When a (100)-oriented film of NiRu3Y4 (approx. thickness: 7 Å, orientation: {110} (parent cubic basis), substitution: Co for outermost Ni) is calculated with HSE06, the spin polarization near the Fermi level is 18.73 % and the largest local magnetic moment (spin contribution) is 1.823 μB. When the (11-20) ScYCTe surface (P6_3mc, no. 186) (t_film = 9.2 Å) is calculated with r2SCAN, the average nearest-neighbour interatomic distance is 2.421 Å, the separation of the film's two opposite outermost atomic planes is 8.900 Å and the shortest interatomic distance is 2.144 Å.